| compound | space group | functional | Raman peak area percent (strongest line) |
|---|---|---|---|
| TbOCl | P4/nmm | r2SCAN | 34 |